Computed values

We ran HSE06 hybrid DFT on BeAu₂SiTe₄ (I-42m, No. 121) (remark: doubtful) and found that its calculated bandgap is 0.30 eV.
When ZrTe2 (P63mc) is calculated with rVV10, the average volume per atom is 31.9 A^3/atom.
We ran DFT (PBEsol) on CoGa2Al6 (P-62m) and found that its DOS near EF (about ±0.2 eV) is 0.288 states/eV per atom, its G_Hill is 44.69 GPa, its VRH-averaged elastic modulus E is 114.8 GPa, its c11 is 175.2 GPa, its c12 is 49.92 GPa and its c13 is 68.40 GPa.
When strontium indate (SrIn₂O₄) (Ama2, No. 40) (+1.5% (001) biaxial strain) is calculated with r²SCAN-L, the effective mass of electrons is 0.32 m0.